amorphous SiO2 surface with 1.4 free OH/nm², etch step (*O)Si(OH)3 + H2O(g) + H2O(g) → *OH + H2O(g) + Si(OH)4(g) (H2O breaking the last Si-O back bond, with a second H2O as the proton's relay; once the site has reacted with 2 H2O), at the Si that starts bonded to O at 1.62, O at 1.63, O at 1.63 and O at 1.64 Å, whose 1.64 Å bond breaks, 1.45 nm² cell; r2SCAN+rVV10 (remark: not checked against measurements; one patch of a glass that a learned potential made; one site of one small amorphous model; the surface is metastable, as it has a lower form); simultaneous adsorption energy of both reactant molecules (below zero when bound): -2.42 eV; energy of reaction for infinitely separated reactants and products: 0.88 eV; energy of the separated products relative to the separated reactants for the best site found: 0.76 eV; relative energy of the adsorbed product state (separated reactants = 0): -0.86 eV; ΔE_des for removal of both gas-phase products: 1.74 eV